DFT results

Task: estimate the vdW-DF-C09 result for Hg₆As₃PCl₄ (#1) (remark: doubtful: it includes the strain energy of another functional's geometry).
Answer: energy of mixing ΔE_mix (reference states: Hg₃As₂Cl₂ and Hg₃P₂Cl₂, both in space group P1̄) 3.752 meV/atom